LuMoO₄ (C2/c) by r2SCAN -> net magnetization 0.00 Bohr magnetons per atom